formula  space group  functional  result
IRhSe  P2₁/m  HSE06  computed layer band gap 1.89 eV
Ca2IBr3  R-3m  r2SCAN+rVV10  computed layer band gap 4.89 eV; computed layer band gap with spin-orbit coupling 4.63 eV
Ac₂At₂Ge  R3̄m  HSE06  computed layer band gap 0.88 eV
As₂O₃  P4₂/n  HSE06  computed layer band gap 5.21 eV
LiPbVO4  P21/m  HSE06  computed layer band gap 4.83 eV
Cl₇SeZr₃  P3m1  HSE06  computed layer band gap 1.34 eV
P₂PdS₆  C2  HSE06  computed layer band gap 1.50 eV
AuO₃Se  P1̄  HSE06  computed layer band gap 1.31 eV
BiClP  C2/m  HSE06  computed layer band gap 1.19 eV
OPb  Pmn2₁  HSE06  computed layer band gap 3.47 eV
MnS2O6F2  P-3  HSE06  computed layer band gap 6.53 eV
Cl₆NaNb  P2₁/c  HSE06  computed layer band gap 3.46 eV
Br₂Cd  P6₃mc  HSE06  computed layer band gap 4.57 eV
C₁₆H₁₂MnN₂O₄  P1̄  HSE06  computed layer band gap 2.63 eV
HfSe₃Sn  P2₁/m  HSE06  computed layer band gap 0.65 eV
C₇H₆CoN₄  C2/c  HSE06  computed layer band gap 4.32 eV
Cd(NH3)2B6O10N2H6  Fdd2  HSE06  computed layer band gap 4.07 eV
C₁₅H₁₄CoN₂O₄  P1̄  HSE06  computed layer band gap 2.83 eV
FGaSe  Pnnm  HSE06  computed layer band gap 4.19 eV
MnSb₄Se₇  Cm  HSE06  computed layer band gap 0.97 eV
Ni₂Te₃Zn  P2₁/m  r2SCAN+rVV10  computed layer band gap 0.00 eV
GePtS₄  P2/m  HSE06  computed layer band gap 2.07 eV
AuAlS2  Cmme  r2SCAN+rVV10  computed layer band gap 3.32 eV; computed layer band gap with spin-orbit coupling 3.20 eV
Cl₇ITi₃  Cm  HSE06  computed layer band gap 1.26 eV
C₄H₆O₆Zn  P2₁/c  HSE06  computed layer band gap 4.25 eV
PSScSe₃  P1̄  HSE06  computed layer band gap 2.33 eV
Li2B2O4(OH)4  P21/c  HSE06  computed layer band gap 6.08 eV
S₂V  P6₃/mmc  r2SCAN+rVV10  computed layer band gap 0.48 eV; computed layer least direct gap within one spin 0.79 eV
Fe₂S₃V  P2₁/m  HSE06  computed layer band gap 0.97 eV
Cu2Cd3Br8  C2/m  r2SCAN+rVV10  computed layer band gap 2.24 eV
AsBrF₆Pd  P1  r2SCAN+rVV10  computed layer band gap 0.43 eV; computed layer least direct gap 0.55 eV
I₃Sc  R3̄  HSE06  computed layer band gap 3.18 eV